ωB97M-V//ωB97X-D3(BJ) run on dissociative electron capture by gaseous MoCl2Br3 to give MoCl2Br2⁻ and atomic bromine (remark: not checked against measurements; unsure, as CCSD(T) disagrees) finished: thermodynamic threshold (T = 0 K) = -2.04 eV